First-principles data

compound; case; theory; result
gaseous TaF5(NHMe2); name: (dimethylamine)pentafluorotantalum; ωB97X-D3(BJ); zero-point energy 2.945 eV
gaseous Ru(CO)3(OH2)⁻; doublet, in loosely held pieces, anion of: aquatricarbonylruthenium; ωB97X-D3(BJ); zero-point energy 1.290 eV
gaseous Sb(SiH3)⁺; doublet, cation of: (silyl)antimony; ωB97X-D3(BJ); "zero-point energy 0.652 eV; lowest vibrational frequency in the harmonic approximation 222 cm^-1; highest ν_harm 2319 cm^-1"
gaseous VO(OMe)2; name: dimethoxooxovanadium; ωB97X-D3(BJ); zero-point energy 2.375 eV
gaseous MoCp2(OMe)2; name: bis(cyclopentadienyl)dimethoxomolybdenum; ωB97X-D3(BJ); zero-point energy 6.989 eV
gaseous Al(allyl); name: (allyl)aluminium; ωB97X-D3(BJ); zero-point energy 1.876 eV
gaseous Al(CF3)3⁺; doublet, in loosely held pieces, cation of: tris(trifluoromethyl)aluminium; ωB97X-D3(BJ); zero-point energy 1.084 eV
gaseous CdF⁺; singlet, cation of: cadmium monofluoride; ωB97X-D3(BJ); "zero-point energy 0.039 eV; vibrational wavenumber in the harmonic approximation 628 cm^-1"